Q: What does PBEsol on HSE06 geometries give for Fe on a lattice site (Fe_C) in cubic diamond (C) (charge +1, spin 1/2, about D2d symmetry, nucleus: C with 4 C at 1.54 to 1.55 Å, 2.96 Å from the atom with the most spin, mean of 12 alike) (remark: not a gapped ground state in this method)?
A: The isotropic HFCC for ¹³C is -0.83 MHz, the b(¹³C) (where A∥ = a + 2b) is 0.61 MHz and the atomic spin population (Voronoi partitioning) is 0.001 electrons.

Task: estimate the r²SCAN on HSE06 geometries result for C on Si's site next to Cl on C's site in 4H-SiC (space group P63mc) (4H polytype, charge +2, spin 1/2, on the hexagonal site of Si and the quasi-cubic site of C, about Cs symmetry, nucleus: C with 3 C at 1.56 to 1.57 Å, part of the defect and with the most spin) (remark: in a test radical the isotropic part was over 25% off the all-electron value).
Answer: isotropic HFCC for ¹³C 158 MHz and b(¹³C) (where A∥ = a + 2b) 64.7 MHz

Task: estimate the HSE06 result for the complex formed by C incorporated on the O sublattice and Y incorporated on the Al sublattice (C_O–Y_Al) in alpha-Al₂O₃ (space group R-3c) (charge -1, spin 1/2, about C1 symmetry, nucleus: C with 3 Al at 1.89 to 1.96 Å and 1 Y at 2.20 Å, part of the defect and with the most spin).
Answer: isotropic HFCC for ¹³C 43.2 MHz, b(¹³C) (where A∥ = a + 2b) 66.0 MHz, atomic spin population (Voronoi partitioning) 0.756 electrons, atomic s spin population ρ_s (PAW sphere) 0.019 electrons and N_p↑ − N_p↓ in the atom's PAW sphere 0.371 electrons